Compound, Space group, Case, Method, Direction-averaged lattice contribution to the thermal conductivity at room temperature from Boltzmann transport theory at the r2SCAN level [W m⁻¹ K⁻¹], Smallest principal value of the lattice thermal conductivity tensor at room temperature from the Boltzmann transport equation with r²SCAN [W m⁻¹ K⁻¹], max/min LTC anisotropy at room temperature (DFT-r2SCAN + BTE), Average phonon linewidth-to-frequency ratio at room temperature from the Boltzmann transport equation with r2SCAN [%], Fractional contribution of intermode tunnelling to κ_ph at room temperature from the phonon Boltzmann equation in r2SCAN [%]
ZnAl2GeSb4, I-42m, temperature: 300, Boltzmann equation in r2SCAN, 26.46, 26.35, 1.01, 0.50, 0.30